Task: estimate the r2SCAN result for interstitial C in Al7BN8 (Cm) (an ordered alloy) (remark: the spin is unsure; a lower state may be missing).
Answer: C local moment for q = +1 (PAW sphere) 0.37 μB